Computed values

DFT (r2SCAN) gives intermetallic MoRh2 [Pnma, no. 62] a maximum ρλ over the transport axes of 16.2 ×10⁻¹⁶ Ω m².
DFT (r2SCAN) gives TiNbSb [Pnma] a maximum ρλ over the transport axes of 28.1 ×10⁻¹⁶ Ω m².
DFT (r2SCAN) predicts that intermetallic VCo2Pt2 [Cmcm, no. 63] has a maximum ρλ over the transport axes of 26.9 ×10⁻¹⁶ Ω m² and a current spin polarisation P of -4 %.
DFT (r2SCAN) gives LiLaGe2 (lithium lanthanum germanide) [Pnma, no. 62] a maximum ρλ over the transport axes of 73.7 ×10⁻¹⁶ Ω m².